Computed values

NbPdSi (space group Pnma), +1% biaxial strain in the (001) plane / DFT (LDA) / D(E) averaged from about 0.4 eV below to about 0.4 eV above EF: 0.573 states/eV per atom
Pd2PtCd2S8 (space group C2/m, No. 12) / DFT-PBEsol (remark: doubtful) / electron effective mass m*: 0.61 m₀
Sr2ScNbO6 (space group P4/mbm, No. 127) / TPSS (remark: doubtful: it includes the strain energy of another functional's geometry) / ΔE vs. I4/m order: 57.66 meV/atom
CaBiAsO6 (space group P312) / revTPSS / direction-averaged hole mass mh (harmonic mean): 4.054 m₀
CsAgS3 (space group C2/c, No. 15) / PET-OMat-S (machine-learned potential) / E_form: -0.46 eV/atom
NbPt2S4Se2 (space group C2/m, No. 12), at 4.5 GPa / r2SCAN+D3(BJ) / maximum first-shell Pt–neighbour separation r_max: 2.533 Å / volume change: -8.384 %
Sr2MnN2O8 (space group C2/m, No. 12) / DFT-HSE06 / highest spin magnetic moment among all atomic sites: 4.561 Bohr magnetons
C4H7BrINSe2 (space group Cc, No. 9) / DFT-HSE06 (remark: doubtful) / direction-averaged hole mass mh (harmonic mean): 4.410 m₀
Fe2TeS6 (space group P42/mnm) / DFT (LDA) / D(E) averaged from about 0.4 eV below to about 0.4 eV above EF: 0.739 states/eV per atom / spin polarization near the Fermi level: -9.70 % / highest spin magnetic moment among all atomic sites: 1.834 Bohr magnetons
Ac2SeH4 (space group R-3m, No. 166) / mBJ (remark: doubtful) / direction-averaged hole mass mh (harmonic mean): 1.406 m₀
KSnAs (space group P6_3mc, No. 186) / DFT-r2SCAN / electron effective mass m*: 0.11 m₀
SbSeBr (space group P63mc) / DD-r2SCANH / theoretical energy gap: 1.47 eV [expt.: SbSeBr (Pnma): band gap 1.92 eV (single crystal, photoconductivity spectrum)]